First-principles data

r²SCAN gives Nb4Fe2N (Fd-3m) a C11 of 367 GPa, a C12 of 133 GPa and a C44 of 105 GPa. r²SCAN gives cubic MoIr₇ (Fm3̄m) a C11 of 619 GPa, a C12 of 244 GPa and a C44 of 282 GPa. r²SCAN predicts that monoclinic Ba₂Ag₂Ga (C2/m) has a C44 of 10.1 GPa, a C55 of 11.4 GPa, a C66 of 9.0 GPa, a C15 of -1.1 GPa, a C25 of -3.3 GPa and a C35 of -5.3 GPa. r²SCAN+rVV10 predicts that monoclinic BiSbAs₂ (Pm) has a C44 of 18.3 GPa, a C55 of 17.7 GPa, a C66 of 50.5 GPa, a C15 of 7.7 GPa, a C25 of 10.2 GPa and a C35 of 16.0 GPa. r²SCAN predicts that monoclinic La₂NiAu₂ (C2/m) has a C44 of 22.9 GPa, a C55 of 29.4 GPa, a C66 of 14.4 GPa, a C15 of 7.7 GPa, a C25 of 6.6 GPa and a C35 of 6.0 GPa. r²SCAN+U gives triclinic CuCoV₂O₇ (P1) a C44 of 28.9 GPa, a C55 of 45.7 GPa, a C66 of 42.5 GPa, a C14 of -6.6 GPa, a C15 of 14.7 GPa and a C16 of 13.9 GPa. r²SCAN+rVV10 gives hexagonal Y₃Sc₂Sb₃ (P6₃/mcm) a C11 of 148 GPa, a C12 of 61.8 GPa, a C13 of 24.4 GPa, a C33 of 155 GPa and a C44 of 40.0 GPa. r²SCAN gives CaGe2S4 (Pnma) a C44 of 23.5 GPa, a C55 of 23.3 GPa and a C66 of 16.0 GPa.